amorphous In-Ga-Zn-O (In:Ga:Zn = 2:1:3), O atom (bonded to 4 In; 2.95 Å from the defect) at an O vacancy (charge 0; the missing O was bonded to 2 In and 2 Zn; nearest metals In at 1.3 Å, Zn at 2.1 Å, In at 2.4 Å, Zn at 3.1 Å and Zn at 3.1 Å)
functional: HSE06 on r2SCAN geometries
remark: such values missed their lab check; a learned potential made the glass
¹⁷O quadrupole coupling C_Q (eQV_zz/h): 3.35 MHz

amorphous In-Ga-O with In:Ga = 1:1, O atom (bonded to 2 In and 2 Ga at 1.87 to 2.33 Å), defect-free, quenched sample 7
functional: LAK on r2SCAN geometries
remark: such values missed their lab check; a learned potential made the glass
¹⁷O quadrupole coupling C_Q (eQV_zz/h): 3.49 MHz